Q: What does r2SCAN+rVV10 give for a tetragonal P4mm BaTiO3(001) ferroelectric capacitor with Rh(001) electrodes under short-circuit boundary conditions (17 cation planes thick, ending in TiO2, fcc Rh strained to fit the film, abrupt single-domain model, planes counted from the interface that the polarization points away from) (remark: not checked against measurements)?
A: The layer-projected DOS at the Fermi energy, cation layer 7 is 0.0014 per eV per cation, the layer-projected DOS at the Fermi energy, cation layer 8 is 6.5e-05 per eV per cation, the layer-projected DOS at the Fermi energy, cation layer 9 is 0.0086 per eV per cation, the layer-projected DOS at the Fermi energy, cation layer 10 is 0.00031 per eV per cation, the layer-projected DOS at the Fermi energy, cation layer 11 is 0.040 per eV per cation and the layer-projected DOS at the Fermi energy, cation layer 12 is 0.0011 per eV per cation.